AlN(0001) with 3/4 ML NH₂ and 1/4 ML NH₃ on the top-layer Al atoms, reaction MoCl5 → MoCl4(NH)* + Cl* (in which its Mo-Cl bond parts, with what it took from the surface in brackets), in-plane cell area 1.00 nm², pressure of the gas 10 Pa
functional: transition-state theory on optB88-vdW//r2SCAN+rVV10
remark: r2SCAN+rVV10 missed its lab check on sticking probabilities; includes a surface proton's move; other bonds change too; the polar slab has an unscreened field; with estimated vibrations
decadic logarithm of the rate coefficient in s⁻¹ for reaction out of the adsorbed state at 250 °C: 0.4

CHCCH(ads) → CHC(ads) + CH(ads) on Ir(111)
functional: harmonic transition-state theory on rev-vdW-DF2
remark: this method missed its lab check on barriers
log10(kf/s⁻¹) at 200 °C: 0.4
log10(kf/s⁻¹) at 300 °C: 2.6
log10(kf/s⁻¹) at 400 °C: 4.2
log10 of the reverse rate constant in s⁻¹ at 300 °C, per site at unit coverages: 1.0

amorphous InGaZnO4 of low density (5.24 g/cm³), O atom (neighbours Ga at 1.85 Å (which has 4 O), In at 2.16 Å (6 O), In at 2.24 Å (6 O), Zn at 2.30 Å (4 O); 2.74 Å from the defect) at interstitial H (charge 0; as H on metal; nearest metals Zn at 1.8 Å, In at 2.7 Å, In at 3.0 Å, Zn at 3.4 Å and Zn at 3.5 Å)
functional: LAK on r2SCAN geometries
remark: a learned potential made the glass; this form is never the stable one in HSE06
Ns↑ − Ns↓ in the atom's PAW sphere: 0.003 electrons
p-orbital spin population in the atom's PAW sphere: 0.060 electrons

gaseous Ti(OH)4, name: tetrahydroxotitanium
functional: ωB97M-V//ωB97X-D3(BJ)
cation relaxation energy (E_relaxed − E_neutral geometry): -1.03 eV